DFT results

optB88-vdW run on HfV₆Sn₆ intermetallic [P6/mmm], (101̄1) slab, 8.3 Å film finished: work function = 4.53 eV
optB88-vdW run on GeSi₈C (112̄0) surface [R3m], 7.4 Å film finished: work function = 4.97 eV